Computed values

[r²SCAN] zincblende BAs, C-for-As substitution, q = -1 (remark: such values missed their lab check, which had only other elements): initial-state contribution to the B 1s XPS binding-energy shift from the pristine crystal, averaged over 4 atoms 1.7 Å from the defect centre = -0.18 eV, initial-state B 1s core-level binding energy shift relative to the pristine crystal for an atom 4.0 Å from the defect center = -0.44 eV
[r²SCAN] cubic BN, Si-for-B substitution, q = -1 (remark: such values missed their lab check, which had only other elements): initial-state contribution to the B 1s XPS binding-energy shift from the pristine crystal, averaged over 2 atoms 2.1 Å from the defect centre = -1.12 eV, initial-state B 1s core-level binding energy shift relative to the pristine crystal for an atom 2.5 Å from the defect center = -0.39 eV, boron 1s initial-state chemical shift in binding energy, referenced to the perfect lattice and averaged over the 4 atoms in the lower-valued of 2 distinct sets lying 2.6 Å from the centre of the defect = -0.38 eV, initial-state B 1s core-level binding energy shift relative to the pristine crystal, averaged over 2 atoms at 2.6 Å from the defect center (higher value of 2 inequivalent site types at that distance) = -0.20 eV, initial-state contribution to the B 1s XPS binding-energy shift from the pristine crystal, averaged over 2 atoms 2.7 Å from the defect centre = -0.17 eV, initial-state contribution to the B 1s XPS binding-energy shift from the pristine crystal, averaged over 2 atoms 4.4 Å from the defect centre = -0.89 eV